| compound | symmetry | case | method | remark | result |
|---|---|---|---|---|---|
| zinc- and tantalum-doped TiO2 anatase (4 Zn and 8 Ta in place of titanium in 12 formula units) | - | most stable of the configurations tested, unstressed P-1 structure, axes as in ideal anatase with a ≤ b | LDA | the same calculation in r2SCAN+rVV10 missed its lab check | soft-mode frequency along a 235 cm-1; soft-mode frequency along b 176 cm-1; soft-mode frequency along c 163 cm-1; soft-mode share of the ionic permittivity along a 0.12; soft-mode share of the ionic permittivity along b 0.13; soft-mode share of the ionic permittivity along c 0.12 |
| HCOOH* dissociation to HCOO* + H* on CH2CHCHCH2/Mo(110) with 1.8 CH2CHCHCH2 species/nm² | - | surface cell area 1.12 nm² | optB88-vdW//rev-vdW-DF2 | the same calculation in rev-vdW-DF2 missed its lab check on clean surfaces' barriers; the layer has a lower arrangement that the search missed; any barrier to entering the layer is left out | energy of the transition state relative to the gas-phase reactant -1.10 eV |
| added oxygen atom in amorphous Zr41Si11N48 | - | in one cell, at the most stable site, with nearby atoms Si 1.71, Zr 2.16, Zr 2.17 Å away, without zero-point energy | r2SCAN | not checked against measurements; the glass itself settled at a site, which makes this unsure; a site's energy may be too low, if the glass itself settled; a most stable site has a host atom moved to another place, and a lower one may have been missed; a learned potential made the glass | solution energy at the most stable site (per atom, from triplet O2 gas) -5.48 eV |
| scission of the silicon–oxygen bond of Si(OH)3-OB(OH)2, a cluster model of borosilicate glass, by HF2⁻ accompanied by NH4⁺ in water | - | microsolvated by 3 additional H2O, c(preassociated etchant) = 1 mol/L, associative path | ωB97M-V/SMD//B3LYP-D4 | this method missed its lab check | Gibbs energy barrier at 25 °C (largest rise from the reactants or any minimum reached first) 37.7 kJ/mol; log10 of the Eyring rate per bond in s⁻¹ (25 °C, 1 mol/L of preassociated etchant) 6.2 |
| orthorhombic YF3 | - | Si_F, at the 4c lattice site, which has 3 yttrium and 8 fluorine atoms as neighbours (mean distance 2.63 Å) | r2SCAN | this charge state isn't settled | distance from the Si atom to its nearest neighbour, F (charge +5) 1.68 Å; displacement of the Si atom from the lattice site (charge +5) 1.84 Å; distance from the Si atom to its nearest neighbour, F (charge +3) 1.76 Å; displacement of the Si atom from the lattice site (charge +3) 1.49 Å; distance from the Si atom to its nearest neighbour, F (charge +1) 1.85 Å; displacement of the Si atom from the lattice site (charge +1) 0.83 Å |
| bare Ru(0001) | - | ordered monolayer of the carboxylic acid C7HF5O2 (R-COOH → RCOO* + ½ H2, R = pentafluorophenyl), 3.97 molecules per nm², 2 per cell | rev-vdW-DF2 | not checked against measurements | reaction energy per molecule (from the uncoated surface and the gas, negative if favourable) -1.87 eV; reaction energy per area (from the uncoated surface and the gas, negative if favourable) -7.4 eV/nm²; work function of the uncoated surface 5.35 eV |
| GaN(0001) slab with a mixed top termination of 75% Ga–OH and 25% Ga–H2O | - | Al atom (in C2H6Al; bonded to 2 C, and to 2 O of the surface) of the adsorbed product of the step O-H* + AlMe3 → O-AlMe2* + CH4, θ = 0.95 nm⁻² | r²SCAN on r²SCAN+rVV10 geometries | the slab has an unscreened polarization field; the surface is metastable, as it has a lower form; the product may have lower forms | Bader charge of Al (ground state) 2.37 e; Bader charge of Al (with the core hole, counting its charge) 2.56 e; adsorbate's gain of Bader electrons with the core hole (which overstates the charge transfer) 0.26 |
| Si DB with two Si and one O nearest neighbours near the interface of Si(001)/SiO2/HfO2:Al | - | 0.4 Å into the Si from interface 4, the lower (001) face of Si against SiO2, total charge 0, reaction: Si• + H2 → Si-H + H | HSE06 + transition-state theory with a kT/h prefactor | one path at one site in one model; the released atom ends up bonded, not free; an end point may not be fully relaxed; this method missed its lab check | log10 of the zero-point-corrected reverse rate per second (at 125 °C) 3.5; log10 of the zero-point-corrected reverse rate per second (at 400 °C) 7.6 |
| hydroxylated, reconstructed SrO-terminated (001) surface of tetragonal SrTiO3, with OH bridging two Sr and lattice OH, after adsorbing 3.3 HCl per nm² | - | reaction HCl(g) → HCl(surface, split or whole), 1.21 nm² surface cell | RPA@PBEsol//r²SCAN+rVV10 | not checked against measurements; a rebuilt layer, which a real surface needn't reach | mean reaction energy (from zero up to this coverage) -1.78 eV |
| monoclinic ZrO2 | P21/c | Ru_Zr, charge +2, spin 1, about C1 symmetry, nucleus: O with 1 Ru at 1.99 Å and 2 Zr at 2.12 to 2.13 Å, 1.99 Å from the atom with the most spin | PBEsol on HSE06 geometries | the ground state is unsure | isotropic ¹⁷O hyperfine coupling a -3.81 MHz; axial ¹⁷O hyperfine coupling b (A∥ = a + 2b) -3.96 MHz; quadrupole coupling eQVzz/h of ¹⁷O -5.59 MHz; net spin on the atom (in its Voronoi cell) 0.052 electrons |
| Hf–N bond cleavage in HfF3-NHHf(OH)3 (a cluster model of an oxidized hafnium nitride surface) by H3PO4 in aqueous solution | - | with 3 extra explicit water molecules and 1 M etchant, route where the new group first attaches to the metal | ωB97M-V/SMD//B3LYP-D4 | this method missed its lab check; includes the metal's uptake of water; the metal may hold too few waters; forms with a further bridge, which can be much lower, were left out | Gibbs energy of the reactant complex relative to the separated reactants (25 °C) -184.9 kJ/mol; Gibbs energy of the first transition state relative to the separated reactants (Hf-O forms, 25 °C) -168.5 kJ/mol; Gibbs energy of the intermediate relative to the separated reactants (with the bond whole and a new group other than water on the metal, 25 °C) -241.7 kJ/mol; Gibbs energy of the second transition state relative to the separated reactants (Hf-N breaks, 25 °C) -174.3 kJ/mol; Gibbs energy of the product complex relative to the separated reactants (25 °C) -281.3 kJ/mol |
| bare wurtzite ZnO(10-10) | - | surface Zn atom (bonded to 2 O, and to 2 Cl of the adsorbate; 1.3 Å above the adsorbate-free surface's top heavy atom) beside the adsorbed product of the step TiCl3* → TiCl2* + Cl* (earlier: TiCl4 dissociates at its bond to Cl), coverage 0.75 per nm² | PBEsol ΔSCF on r²SCAN+rVV10 geometries | its lab check passed, but had no case like this; the product may have lower forms | core-level Zn 2p3/2 binding-energy shift (relative to the substrate's own line) 1.60 eV |
| a 6-layer stack of MoS2 in AbA BcB CaC BcB CaC AbA stacking | - | sites lettered from the bottom, anions in capitals | HSE06 on r²SCAN+rVV10 geometries | not checked against measurements | theoretical band gap 1.44 eV |
| reaction Cu(acac)2(g) + 2/3 CH3CH(CH3)OH(g) → Cu(s) + 2 CH3C(CH3)O(g) + 2 CH2CO(g) + C2H2(g) + 2/3 H2O(g) | - | acac: acetylacetonate | ωB97M(2) with measured sublimation enthalpies | the same calculation in ωB97M-V missed its lab check | reaction enthalpy at 298 K 4.18 eV |
| zircon (ZrSiO4) | - | (N_O + N_O) complex, charge -1, spin 1/2, about C1 symmetry, nucleus: O with 1 Si at 1.62 Å and 2 Zr at 2.21 to 2.24 Å, 2.87 Å from the atom with the most spin | r²SCAN on HSE06 geometries | this charge is never the stable one; in a test radical the isotropic part was over 25% off the all-electron value | isotropic ¹⁷O hyperfine coupling a -8.42 MHz; axial ¹⁷O hyperfine coupling b (A∥ = a + 2b) -2.96 MHz |
| zinc-blende GaAs | F-43m | Mg on Ga's site next to interstitial H, charge 0 | r2SCAN | - | Bader charge of Ga (mean over 3 atoms 4.3 Å from the defect's centre) 0.67 e; Bader charge of As (mean over 2 atoms 4.4 Å from the defect's centre) -0.67 e; Bader charge of Ga (mean over 2 atoms 4.5 Å from the defect's centre) 0.66 e; Bader charge of As (one atom 5.8 Å from the defect's centre) -0.67 e |
| clean InAs(111)B-(2×2) surface | - | reaction GaCH3(g) → GaCH3* (adsorption of a growth species), 1.92 nm² surface cell | rev-vdW-DF2//r²SCAN+rVV10 | not checked against measurements; includes a rearrangement of the surface | adsorption energy (negative if bound) -1.53 eV |
| 2×1-reconstructed silicon (100) surface with each dimer capped by one OH and one H, every OH at the same end along the row | - | reaction O-H* + Ti(NMe2)4 → O-Ti(NMe2)3* + HNMe2 (first ligand exchange), 1.18 nm² supercell | HSE06-D3(BJ)//r²SCAN+rVV10 | its k-points omit Γ, so the gap may be too wide | lowest unoccupied level of the slab (after the step, with any gaseous product gone, relative to vacuum) -2.64 eV |
| monoclinic Ga2O3 | - | (Be_Ga + Hf_Ga) complex, charge 0, on the Ga site with 6 O at 1.94 to 2.08 Å and the Ga site with 4 O at 1.84 to 1.87 Å, atom: Hf with 6 O at 1.97 to 2.25 Å, part of the defect | HSE06 ΔSCF on r²SCAN geometries | such values missed their lab check, which had only other elements; the frozen core may make Hf's shifts 10 to 20% too large | core-level Hf 4f binding-energy shift (relative to Hf on Ga's site at charge +1) -0.47 eV |
| (-111) twin boundary in monoclinic HfO2 with Zr substituted on a Hf site | - | charge 0, GB area of 1.32 nm² per solute atom | PBEsol | not checked against measurements | Rice-Wang change in the work of separation per solute atom (negative if embrittling) (solute at its most stable site on either fracture surface) -0.01 eV |
| wurtzite AlN | P63mc | Co on Al's site, charge -2, spin 1, about C1 symmetry, nucleus: N with 3 Al at 1.81 to 1.82 Å and 1 Co at 2.11 Å, 2.11 Å from the atom with the most spin | HSE06 | the sign means little, as η is near 1 | quadrupole coupling eQVzz/h of ¹⁴N -0.36 MHz; field-gradient asymmetry η 0.94 |
| aqueous oxidation of the Ge-H bond of GeH2(GeH3)-H (a cluster model of germanium) by peracetic acid with HF | - | 3 more explicit waters, c(etchant) = 1 mol/L, etchant preassembled, oxidation in one step | ωB97M-V/SMD//B3LYP-D4 | this method missed its lab check; probably too high, as this functional overestimates saddles with a long O-O bond | electronic energy of the transition state relative to the separated reactants (Ge-O forms, H-O forms, Ge-H breaks, O-O breaks and 2 H transfers) 90.6 kJ/mol |
| surface reaction CH3OH(ads) → CH2OH(ads) + H(ads) on Cp-covered Ir(211) (1.6 Cp nm⁻²) | - | surface cell area 1.82 nm² | harmonic transition-state theory on optB88-vdW//rev-vdW-DF2 | the same calculation in rev-vdW-DF2 missed its lab check on clean surfaces' barriers | log10 of the forward rate constant in s⁻¹ (200 °C) 8.1; log10 of the forward rate constant in s⁻¹ (300 °C) 8.9; log10 of the forward rate constant in s⁻¹ (400 °C) 9.5; log10 of the backward rate constant in s⁻¹ (300 °C, per site at unit coverages) 3.0; log10 of the reaction probability per collision from the gas (300 °C, if the layer doesn't block it) -0.8 |
| the aqueous cleavage of the Ge-Si bond of GeH2(SiH3)-SiH3 (a cluster model of SiGe) by F⁻ | - | 2 further explicit waters, etchant at 1 mol/L, direct path with no adduct | PBE0-D3(BJ)/SMD//B3LYP-D4 | this method missed its lab check; ωB97M-V's barriers for Ge and SiGe are far above those from measured etch rates | Gibbs energy barrier at 25 °C (largest rise from the reactants or any minimum reached first) 159.6 kJ/mol; log10 of the Eyring rate per bond in s⁻¹ (25 °C, 1 mol/L of etchant) -15.2 |
| the reaction H2* → 2 H* on Si-terminated tetragonal WSi2(112) precovered with 8.0 Cl per nm² | - | 1.24 nm² cell | rev-vdW-DF2 | this method missed its lab check on clean surfaces' barriers; the surface itself rearranges; the layer rearranges into a lower form than its reference; the layer has a lower arrangement that the search missed; may include a further rebuilding of the surface; the products may have a lower form, or attract; the saddle is mainly another motion than the bond's breaking | reverse activation barrier from the separately adsorbed products 0.38 eV |
| reaction Rh(EtCp)(cod)* → Rh(EtCp)* + cod* on Rh(211) precovered with 7.9 O per nm² | - | 1.78 nm² cell, cod: 1,5-cyclooctadiene | harmonic transition-state theory on rev-vdW-DF2 | this method missed its lab check on clean surfaces' barriers; the layer rearranges into a higher form than its reference, and a lower one may exist; DFT didn't follow the whole path; may be too fast, as any rise to the separated fragments isn't counted | log10 of the forward rate constant in s⁻¹ (200 °C) -3.7; log10 of the forward rate constant in s⁻¹ (300 °C) -0.6; log10 of the forward rate constant in s⁻¹ (400 °C) 1.6; log10 of the reaction probability per collision from the gas (300 °C, if the layer doesn't block it) -5.8 |
| •Si≡(Ge,O,Si) dangling bond near the interface of the HfO2/SiO2/Si0.5Ge0.5(001) stack with the Si0.5Ge0.5 strained to Si | - | 0.7 Å into the Si0.5Ge0.5 from interface 1, the upper (001) face of Si0.5Ge0.5 against SiO2, total charge 0, reaction: Si• + NH3 → Si-NH2 + H | HSE06 | one path at one site in one model; the released atom ends up bonded, not free; not checked against measurements | energy of the final state relative to the neutral dangling bond alone and NH3 in the gas -0.31 eV |
| AbBcA BaCcB configuration of double-layer In2S3 (α-In2Se3 structure type, outer cations tetrahedral, inner cations octahedral) | - | ε_biaxial = -4%, registry given bottom first, anions in caps | r²SCAN+rVV10 | not checked against measurements; a layer's own planes slip at some shifts, so it may keep its form only by symmetry | interlayer spacing between the facing atomic planes 3.052 Å; electrostatic potential step (vacuum above minus below) 3.2 mV; interlayer shear mode of rigid layers 13.6 cm-1; interlayer breathing mode of rigid layers 25.3 cm-1; mean electrostatic potential at the upper layer's atoms minus the lower's 3.0 mV; electron transfer from the lower layer to the upper -0.23 ×10¹² cm⁻² |
| amorphous In-Ga-O with In:Ga = 2:1 | - | In atom (bonded to 5 O at 2.03 to 2.28 Å), pristine structure from quench run 4 | HSE06 on r²SCAN geometries | such values missed their lab check, which had only other elements; a learned potential made the glass | quadrupole coupling C_Q of ¹¹⁵In -216 MHz |
| amorphous In-Zn-O with In:Zn = 1:1 | - | O atom (bonded to 2 In and 1 Zn; 3.55 Å from the defect) at an O vacancy with one H 4.1 Å away (charge -1; as H on metal; the missing O was bonded to 2 In and 2 Zn; the metals nearest to the vacant site are Zn at 1.6 Å, In at 1.8 Å, In at 2.5 Å, In at 3.1 Å and Zn at 3.3 Å) | r2SCAN | not checked against measurements; a learned potential made the glass; metals trap two of the electrons, and in HSE06 such forms are almost never as stable as charge +1; without the cell's charged background, about 0.2 eV higher per unit of positive charge; with the core hole its sign may differ | initial-state O 1s binding-energy shift (relative to its element's mean in the defect-free film) -0.27 eV; initial-state O 1s binding-energy shift (relative to the same atom without the defect) 0.08 eV |
| N on O's site near the interface of amorphous Al2O3 on amorphous InGaZn4O7 | - | 1.0 Å into the amorphous InGaZn4O7 from interface 1, at a site bonded to 1 Al + 2 Ga + 1 Zn | HSE06 | one site in one model; a metastable level; includes a wider rearrangement of the stack; this method missed its lab check | transition level above valence band of amorphous InGaZn4O7 (+2/0) 1.38 eV; transition level above valence band of amorphous InGaZn4O7 (+1/0) 1.23 eV; transition level below conduction band of amorphous InGaZn4O7 (+1/0) 1.25 eV; transition level above valence band of amorphous Al2O3 (+1/0) 1.05 eV; transition level below conduction band of amorphous Al2O3 (+1/0) 4.39 eV |
| the reaction Cu(dmap)2* → Cu(dmap)* + dmap* on Al/Cu-terminated θ-CuAl2(101) | - | dmap: 1-dimethylamino-2-propoxide | r²SCAN+rVV10//rev-vdW-DF2 | the same calculation in rev-vdW-DF2 missed its lab check; a bond is so stretched that an adsorbate may be little more than its pieces; it probably has a faster way to split | activation barrier from the adsorbed reactant 0.17 eV |